DFT results

BiSc3Se2Te4, sheet by LDA (remark: doubtful: it includes the strain energy of another functional's geometry) -> energy of formation -1.01 eV/atom
MgZn3S4 (Pmm2), P substituting for S (next to 2 Mg and 2 Zn), under +3% of biaxial strain in the (001) plane, 25% P by RPBE -> calculated gap between filled and empty levels 0.000 eV